DFT results

| compound | symmetry | method | remark | result | observed |
|---|---|---|---|---|---|
| PbRuO$_4$ | #113 | MACE-MPA-0 (machine-learned potential) | - | G$_{VRH}$ 30.31 GPa; isotropic Young's modulus in the Voigt–Reuss–Hill (VRH) scheme 83.79 GPa; elastic stiffness constant C$_{11}$ 156.3 GPa; elastic stiffness constant C$_{12}$ 99.93 GPa; elastic stiffness constant C$_{13}$ 85.32 GPa; elastic stiffness constant C$_{33}$ 219.5 GPa | - |
| Ni$_2$SiGe | #26 | MACE-MPA-0 (machine-learned potential) | - | G$_{VRH}$ 66.92 GPa; isotropic Young's modulus in the Voigt–Reuss–Hill (VRH) scheme 174.5 GPa | - |
| SbI$_3$Cl$_2$F$_6$ | #2 | DFT-LDA | - | G$_{VRH}$ 9.77 GPa; isotropic Young's modulus in the Voigt–Reuss–Hill (VRH) scheme 25.74 GPa; ω$_{max}$(Γ) of the simulation cell 605.6 cm^-1; ν$_{VRH}$ 0.318 | - |
| SnGeSi18 | Cm | GFN1-xTB (tight binding) | - | G$_{VRH}$ 43.24 GPa; isotropic Young's modulus in the Voigt–Reuss–Hill (VRH) scheme 110.2 GPa; ω$_{max}$(Γ) of the simulation cell 452.5 cm^-1; GeSi$_9$–SnSi$_9$ mixing energy (Cm endmembers as reference) -19.78 meV atom⁻¹; ν$_{VRH}$ 0.274; hardness (Vickers, empirical estimate) 6.530 GPa | - |
| Cd$_4$SO$_3$ | #221 | DFT-LDA | - | G$_{VRH}$ 53.54 GPa; isotropic Young's modulus in the Voigt–Reuss–Hill (VRH) scheme 142.9 GPa; ω$_{max}$(Γ) of the simulation cell 408.0 cm^-1; ν$_{VRH}$ 0.334; longitudinal wave speed c$_L$ in a polycrystal 5.232 km s⁻¹; transverse wave speed c$_T$ in a polycrystalline solid 2.611 km s⁻¹ | - |
| Bi$_2$FeRuO$_6$ | #146 | SevenNet-0 (machine-learned potential) | - | G$_{VRH}$ 27.11 GPa; isotropic Young's modulus in the Voigt–Reuss–Hill (VRH) scheme 73.47 GPa; ω$_{max}$(Γ) of the simulation cell 507.4 cm^-1; ν$_{VRH}$ 0.355; longitudinal wave speed c$_L$ in a polycrystal 3.775 km s⁻¹; transverse wave speed c$_T$ in a polycrystalline solid 1.790 km s⁻¹ | - |
| Cd$_2$Zn$_4$S$_3$Te$_2$Se | #8 | MACE-MPA-0 (machine-learned potential) | - | G$_{VRH}$ 18.41 GPa; isotropic Young's modulus in the Voigt–Reuss–Hill (VRH) scheme 48.75 GPa; ω$_{max}$(Γ) of the simulation cell 273.0 cm^-1; Cd$_2$Zn$_4$S$_3$Te$_3$–Cd$_2$Zn$_4$S$_3$Se$_3$ mixing energy (Cm endmembers as reference) 25.31 meV atom⁻¹; ν$_{VRH}$ 0.324; longitudinal wave speed c$_L$ in a polycrystal 3.793 km s⁻¹ | - |
| Al$_3$P$_2$As | #21 | MACE-MPA-0 (machine-learned potential) | - | G$_{VRH}$ 42.32 GPa; isotropic Young's modulus in the Voigt–Reuss–Hill (VRH) scheme 110.3 GPa | - |
| MnCoPd$_2$ | #47 | PET-OMat-S (machine-learned potential) | - | G$_{VRH}$ 63.43 GPa; isotropic Young's modulus in the Voigt–Reuss–Hill (VRH) scheme 163.6 GPa | - |
| NbWSi4 | Cmmm | MACE-MPA-0 (machine-learned potential) | - | G$_{VRH}$ 164.0 GPa; isotropic Young's modulus in the Voigt–Reuss–Hill (VRH) scheme 403.3 GPa; ν$_{VRH}$ 0.229; longitudinal wave speed c$_L$ in a polycrystal 7.762 km s⁻¹; transverse wave speed c$_T$ in a polycrystalline solid 4.600 km s⁻¹; θ$_D$ from the mean sound velocity 631.0 K | - |
| CdHgI$_4$ | #115 | PBE+D3(BJ) | - | G$_{VRH}$ 5.54 GPa; isotropic Young's modulus in the Voigt–Reuss–Hill (VRH) scheme 14.69 GPa; elastic stiffness constant C$_{11}$ 30.02 GPa; elastic stiffness constant C$_{12}$ 4.64 GPa | - |
| Pt2NiTe3 | C2/m | MACE-MPA-0 (machine-learned potential) | - | G$_{VRH}$ 13.78 GPa; isotropic Young's modulus in the Voigt–Reuss–Hill (VRH) scheme 37.74 GPa | - |
| Si$_3$Ge$_5$ | #215 | GFN1-xTB (tight binding) | - | G$_{VRH}$ 37.61 GPa; isotropic Young's modulus in the Voigt–Reuss–Hill (VRH) scheme 96.47 GPa; mixing enthalpy (reference states: Si and Ge, both in space group Fd-3m) -46.24 meV atom⁻¹; ν$_{VRH}$ 0.282; hardness (Vickers, empirical estimate) 5.679 GPa; longitudinal wave speed c$_L$ in a polycrystal 5.595 km s⁻¹ | - |
| Cd$_2$HgZnS$_2$Se$_2$ | #39 | PET-OMAD-S (machine-learned potential) | - | G$_{VRH}$ 17.92 GPa; isotropic Young's modulus in the Voigt–Reuss–Hill (VRH) scheme 48.73 GPa; ω$_{max}$(Γ) of the simulation cell 284.6 cm^-1; Cd$_3$ZnS$_2$Se$_2$–Hg$_3$ZnS$_2$Se$_2$ mixing energy (Pmm2 endmembers as reference) 1.553 meV atom⁻¹; ν$_{VRH}$ 0.360; longitudinal wave speed c$_L$ in a polycrystal 3.718 km s⁻¹ | - |
| ZnCd$_2$Hg$_3$S$_3$Te$_3$ | #8 | Stillinger-Weber (force field) | - | G$_{VRH}$ 22.95 GPa; isotropic Young's modulus in the Voigt–Reuss–Hill (VRH) scheme 60.76 GPa; ω$_{max}$(Γ) of the simulation cell 387.7 cm^-1; CdHgSTe–ZnHgSTe mixing energy (R3m endmembers as reference) -0.914 meV atom⁻¹; ν$_{VRH}$ 0.324; longitudinal wave speed c$_L$ in a polycrystal 3.625 km s⁻¹ | - |
| TaTi$_2$Ge$_2$Si$_4$ | #3 | SevenNet-l3i5 (machine-learned potential) | - | G$_{VRH}$ 68.77 GPa; isotropic Young's modulus in the Voigt–Reuss–Hill (VRH) scheme 178.1 GPa; ω$_{max}$(Γ) of the simulation cell 373.4 cm^-1; Ta$_3$Ge$_2$Si$_4$–Ti$_3$Ge$_2$Si$_4$ mixing energy (C222 endmembers as reference) -4.901 meV atom⁻¹ | - |
| Hf$_2$ZrSnSi$_4$O$_{16}$ | #115 | SevenNet-0 (machine-learned potential) | - | G$_{VRH}$ 93.15 GPa; isotropic Young's modulus in the Voigt–Reuss–Hill (VRH) scheme 242.7 GPa; ω$_{max}$(Γ) of the simulation cell 1015 cm^-1; HfSnSi$_2$O$_8$–HfZrSi$_2$O$_8$ mixing energy (I-4m2 endmembers as reference) -0.574 meV atom⁻¹ | - |
| Fe$_2$CoNi | #119 | MEAM (force field) | - | G$_{VRH}$ 67.25 GPa; isotropic Young's modulus in the Voigt–Reuss–Hill (VRH) scheme 181.1 GPa; elastic stiffness constant C$_{11}$ 246.2 GPa; elastic stiffness constant C$_{12}$ 181.2 GPa; elastic stiffness constant C$_{13}$ 167.8 GPa; elastic stiffness constant C$_{33}$ 247.7 GPa | - |
| FeCoNi | #156 | PET-OMat-S (machine-learned potential) | - | G$_{VRH}$ 63.78 GPa; isotropic Young's modulus in the Voigt–Reuss–Hill (VRH) scheme 171.8 GPa; elastic stiffness constant C$_{11}$ 334.9 GPa; elastic stiffness constant C$_{12}$ 146.7 GPa; elastic stiffness constant C$_{13}$ 84.88 GPa; elastic stiffness constant C$_{33}$ 378.8 GPa | FeCoNi (Fm-3m): Young's modulus 162 GPa (polycrystal); FeCoNi (fcc, Fm-3m): shear modulus 62.1 GPa |
| InGa$_2$Al$_2$Sb$_5$ | #160 | MACE-MPA-0+D3(BJ) (machine-learned potential) | - | G$_{VRH}$ 23.07 GPa; isotropic Young's modulus in the Voigt–Reuss–Hill (VRH) scheme 60.50 GPa; elastic stiffness constant C$_{11}$ 90.66 GPa; elastic stiffness constant C$_{12}$ 37.45 GPa; elastic stiffness constant C$_{13}$ 31.22 GPa; elastic stiffness constant C$_{33}$ 99.71 GPa | - |
| Ti5NiPd2Si8 | Pm | MACE-MPA-0 (machine-learned potential) | - | G$_{VRH}$ 37.90 GPa; isotropic Young's modulus in the Voigt–Reuss–Hill (VRH) scheme 103.1 GPa; ω$_{max}$(Γ) of the simulation cell 380.1 cm^-1; Ti$_5$Pd$_3$Si$_8$–Ti$_5$Ni$_3$Si$_8$ mixing energy (Pm endmembers as reference) 16.2 meV atom⁻¹ | - |
| Al$_5$PAs$_3$Sb | #160 | PET-MAD-S 1.6+D3(BJ) (machine-learned potential) | - | G$_{VRH}$ 37.56 GPa; isotropic Young's modulus in the Voigt–Reuss–Hill (VRH) scheme 95.06 GPa; elastic stiffness constant C$_{11}$ 122.2 GPa; elastic stiffness constant C$_{12}$ 42.39 GPa; elastic stiffness constant C$_{13}$ 35.06 GPa; elastic stiffness constant C$_{33}$ 139.0 GPa | - |
| GeC3 | P-4m2 | MACE-MPA-0 (machine-learned potential) | - | G$_{VRH}$ 157.2 GPa; isotropic Young's modulus in the Voigt–Reuss–Hill (VRH) scheme 376.4 GPa; ν$_{VRH}$ 0.197; longitudinal wave speed c$_L$ in a polycrystal 8.987 km s⁻¹; transverse wave speed c$_T$ in a polycrystalline solid 5.520 km s⁻¹; θ$_D$ from the mean sound velocity 880.4 K | - |
| Zn5SSe3Te | Imm2 | SevenNet-l3i5 (machine-learned potential) | - | G$_{VRH}$ 20.66 GPa; isotropic Young's modulus in the Voigt–Reuss–Hill (VRH) scheme 55.29 GPa | - |
| CdIn$_2$ | #12 | PET-OMAD-S (machine-learned potential) | doubtful: it relaxed to a cell whose proportions differ from the given one's by over 8% | G$_{VRH}$ 3.46 GPa; isotropic Young's modulus in the Voigt–Reuss–Hill (VRH) scheme 10.11 GPa; elastic stiffness constant C$_{11}$ 54.22 GPa; elastic stiffness constant C$_{12}$ 38.08 GPa; elastic stiffness constant C$_{13}$ 36.57 GPa; elastic stiffness constant C$_{33}$ 50.64 GPa | - |
| zinc-blende SiGe | F-43m | GFN1-xTB (tight binding) | - | G$_{VRH}$ 39.12 GPa; isotropic Young's modulus in the Voigt–Reuss–Hill (VRH) scheme 100.2 GPa; elastic stiffness constant C$_{11}$ 114.4 GPa; elastic stiffness constant C$_{12}$ 57.34 GPa; elastic stiffness constant C$_{44}$ 48.34 GPa; ν$_{VRH}$ 0.281 | - |
| Sn$_2$SeS$_3$ | #166 | SevenNet-l3i5 (machine-learned potential) | - | G$_{VRH}$ 17.75 GPa; isotropic Young's modulus in the Voigt–Reuss–Hill (VRH) scheme 45.07 GPa; SnS$_2$–SnSe$_2$ mixing energy (Fd-3m endmembers as reference) 6.112 meV atom⁻¹; ν$_{VRH}$ 0.270; longitudinal wave speed c$_L$ in a polycrystal 3.540 km s⁻¹; transverse wave speed c$_T$ in a polycrystalline solid 1.988 km s⁻¹ | - |
| Ta2NbCo9 | P-3m1 | PET-OMat-S (machine-learned potential) | - | G$_{VRH}$ 116.7 GPa; isotropic Young's modulus in the Voigt–Reuss–Hill (VRH) scheme 296.9 GPa; elastic stiffness constant C$_{11}$ 402.1 GPa; elastic stiffness constant C$_{12}$ 139.3 GPa; elastic stiffness constant C$_{13}$ 111.2 GPa; elastic stiffness constant C$_{33}$ 427.4 GPa | - |
| GaAl$_5$Sb$_5$As | #25 | PET-MAD-S 1.6 (machine-learned potential) | - | G$_{VRH}$ 29.13 GPa; isotropic Young's modulus in the Voigt–Reuss–Hill (VRH) scheme 73.84 GPa; ω$_{max}$(Γ) of the simulation cell 343.6 cm^-1; GaAl$_5$As$_6$–GaAl$_5$Sb$_6$ mixing energy (Pmm2 endmembers as reference) 11.08 meV atom⁻¹; ν$_{VRH}$ 0.267; hardness (Vickers, empirical estimate) 4.399 GPa | - |
| Ti$_3$SnO$_8$ | #21 | MACE-MPA-0 (machine-learned potential) | - | G$_{VRH}$ 51.79 GPa; isotropic Young's modulus in the Voigt–Reuss–Hill (VRH) scheme 141.1 GPa; SnO$_2$–TiO$_2$ mixing energy (I41/amd endmembers as reference) 22.55 meV atom⁻¹; ν$_{VRH}$ 0.362; longitudinal wave speed c$_L$ in a polycrystal 7.409 km s⁻¹; transverse wave speed c$_T$ in a polycrystalline solid 3.448 km s⁻¹ | - |
| Mo$_2$Re | #69 | PET-OMat-S (machine-learned potential) | - | G$_{VRH}$ 108.5 GPa; isotropic Young's modulus in the Voigt–Reuss–Hill (VRH) scheme 287.9 GPa; ν$_{VRH}$ 0.327; longitudinal wave speed c$_L$ in a polycrystal 5.594 km s⁻¹; transverse wave speed c$_T$ in a polycrystalline solid 2.839 km s⁻¹; θ$_D$ from the mean sound velocity 379.6 K | - |
| Sn2GeSeTe2 | P3m1 | PET-MAD-S 1.6 (machine-learned potential) | - | G$_{VRH}$ 18.16 GPa; isotropic Young's modulus in the Voigt–Reuss–Hill (VRH) scheme 44.69 GPa; elastic stiffness constant C$_{11}$ 66.92 GPa; elastic stiffness constant C$_{12}$ 16.26 GPa; elastic stiffness constant C$_{13}$ 20.01 GPa; elastic stiffness constant C$_{33}$ 26.39 GPa | - |